A surface O atom (bonded to 2 Ga, and to In of the adsorbate; 0.4 Å below the adsorbate-free surface's top heavy atom) beside intact adsorbed InEt3 on bare a-InGaZnO4 surface (surface coverage 0.86 nm⁻²) was studied in HSE06 ΔSCF on r²SCAN+rVV10 geometries (remark: its lab check passed, but had no case like this; one small patch, and a learned potential made the glass; at best metastable, as a reacted form is lower), where its O 1s XPS binding energy referred to the vacuum level of the surface before adsorption and calibrated to a single measured peak equals 536.46 eV and its XPS chemical shift of O 1s from the substrate component equals 0.41 eV. A surface Si atom (bonded to 3 Si, and to I of the adsorbate; 0.5 Å below the adsorbate-free surface's top heavy atom) beside intact adsorbed SiH2I2 on pristine p(2×2)-reconstructed Si(100) with buckled dimers (surface coverage 0.85 nm⁻²) was studied in r²SCAN on r²SCAN+rVV10 geometries (remark: at best metastable, as a reacted form is lower), where its net Bader charge of the silicon atom in the ground state equals -0.15 e and its q_Bader(Si) with the core hole (hole charge included) equals -0.95 e. the gas-phase dissociative electron attachment e⁻ + Al(OEt)2 → Al(OEt) + OEt⁻ was studied in CCSD(T)//ωB97X-D3(BJ) (remark: not checked against measurements), where its thermochemical onset at 0 K equals 1.08 eV. An arsenic substitutional on silicon adjacent to an interstitial hydrogen atom in alpha-quartz silicon(IV) oxide (charge 0, C1 symmetry, local vibrational mode: the highest of 4, mainly a stretch of O-H) was studied in PBEsol at r²SCAN's lattice, where its mode frequency (harmonic) equals 3328 cm⁻¹. the ligand-loss step Al(N(CH3)2)Cl_ads → AlCl_ads + N(CH3)2_ads on the Al/Sc-terminated Al3Sc(111) slab was studied in rev-vdW-DF2 (remark: this method missed its lab check), where its reaction barrier measured from the adsorbed reactant equals 0.69 eV. Within HSE06 on r²SCAN+rVV10 geometries, gadolinium-doped tetragonal Hf0.5Zr0.5O2 (space group P42/nmc) with Gd on 6.25% of its cation sites and compensating vacancies on 1.56% of its O sites (film constrained in plane to the (001) net of the polar phase, biaxially strained by -1%, own lowest-energy orientation, alloy modeled by one Hf15Zr15Gd2O63 SQS) (remark: the same calculation in r2SCAN+rVV10 missed its lab check; the tetragonal cell is distorted, and is tetragonal only on average) is found to have a total energy difference with respect to the Pca2_1 ferroelectric film of 26.9 meV per formula unit. Within DFT (PBEsol), diffusion of tantalum-site gold via tantalum vacancies in bcc elemental tantalum (path: the lowest for long-range travel) (remark: this method missed its lab check) is found to have a ΔVm (> 0 if the migration barrier rises under compression) of 1.9 Å³, a strain derivative of the migration barrier for biaxial strain in the (110) plane (tensile positive), minimum over orientations of -52 meV/%, a strain derivative of the migration barrier for biaxial strain in the (110) plane (tensile positive), maximum over orientations of 6 meV/% and a strain sensitivity of the diffusion (migration) barrier, ∂Em/∂ε, uniaxial stress along [100], tension positive of -6 meV/%. the reaction MoCpN* → Mo(Cp)* + N* on Mo(111) was studied in harmonic transition-state theory on RPBE//rev-vdW-DF2, where its base-10 logarithm of the forward reaction rate constant in s⁻¹ at 200 °C equals 5.0, its base-10 logarithm of the forward reaction rate constant in s⁻¹ at 300 °C equals 6.4, its base-10 logarithm of the forward reaction rate constant in s⁻¹ at 400 °C equals 7.3 and its log10 of the reverse rate constant in s⁻¹ at 300 °C, per site at unit coverages equals 2.7.